Simulation summary

| Compound | Symmetry | Method | Remark | Result |
|---|---|---|---|---|
| Rb3Ce2TmS6 | C2/m | HSE06 hybrid DFT | 4f levels left out | theoretical smallest direct band-gap energy Eg,dir 3.04 eV |
| K2FeCO7P | P21/m, no. 11 | r2SCAN+U | - | theoretical smallest direct band-gap energy Eg,dir 2.37 eV |
| C8H18O4S4 | C2/c, no. 15 | HSE06 hybrid DFT | - | theoretical smallest direct band-gap energy Eg,dir 5.24 eV; theoretical electronic band gap Eg with SOC included 5.21 eV |
| C12H9NO3 | P-1, no. 2 | HSE06 hybrid DFT | - | theoretical smallest direct band-gap energy Eg,dir 2.48 eV; theoretical electronic band gap Eg with SOC included 2.48 eV |
| thallium strontium scandium bromide (TlSr2ScBr8) | P2/m, no. 10 | r2SCAN+rVV10 | - | theoretical smallest direct band-gap energy Eg,dir 2.58 eV; theoretical electronic band gap Eg with SOC included 2.51 eV |
| Fr2AgAmI6 | Fm-3m | HSE06 hybrid DFT | - | theoretical smallest direct band-gap energy Eg,dir 1.20 eV |
| ZnAl2TeSe3 | P1 | HSE06 hybrid DFT | - | theoretical smallest direct band-gap energy Eg,dir 2.84 eV; theoretical electronic band gap Eg with SOC included 2.71 eV; theoretical SOC-corrected minimum direct gap 2.71 eV |
| CrLiNa3SbO6 | C2, no. 5 | r2SCAN+U | - | theoretical smallest direct band-gap energy Eg,dir 3.26 eV; theoretical electronic band gap Eg with SOC included 3.23 eV |
| cesium rubidium manganese chloride (CsRbMnCl4) | P21/m, no. 11 | r2SCAN+U+rVV10 | - | theoretical smallest direct band-gap energy Eg,dir 4.56 eV |
| AlKP2S6 | Fdd2, no. 43 | r2SCAN+rVV10 | - | theoretical smallest direct band-gap energy Eg,dir 2.91 eV |
| CoF2 (cobalt fluoride) | Pbcn, no. 60 | HSE06 hybrid DFT | - | theoretical smallest direct band-gap energy Eg,dir 5.10 eV |
| stannite-type FeCu2GeS4 | - | HSE06 hybrid DFT | - | theoretical smallest direct band-gap energy Eg,dir 2.23 eV |
| strontium calcium sulfide (SrCaS2) | P4/nmm, no. 129 | r2SCAN+rVV10 | - | theoretical smallest direct band-gap energy Eg,dir 2.78 eV |
| CaOBr2 | Cm, no. 8 | HSE06 hybrid DFT | - | theoretical smallest direct band-gap energy Eg,dir 3.81 eV; theoretical electronic band gap Eg with SOC included 3.44 eV |
| Cs2PbF8 | C2/m | HSE06 hybrid DFT | - | theoretical smallest direct band-gap energy Eg,dir 5.17 eV; theoretical electronic band gap Eg with SOC included 5.12 eV; theoretical SOC-corrected minimum direct gap 5.12 eV |
| LiCa2LaTe4 | P2/m | r2SCAN+rVV10 | - | theoretical smallest direct band-gap energy Eg,dir 1.19 eV; theoretical electronic band gap Eg with SOC included 0.95 eV |